Calculated properties

| formula | space group | theory | average volume per atom [Å3/atom] |
|---|---|---|---|
| PbSiCl6 | P312 | MACE-MPA-0+D3(BJ) (machine-learned potential) | 30.6 |